First-principles data

According to HSE06, ordered Fe₂CoSi₀.₇₅Ge₀.₂₅ [P-43m] (remark: doubtful: it includes the strain energy of another functional's geometry) has a mixing enthalpy with respect to F-43m Fe₂CoGe and F-43m Fe₂CoSi of -10.53 meV/atom.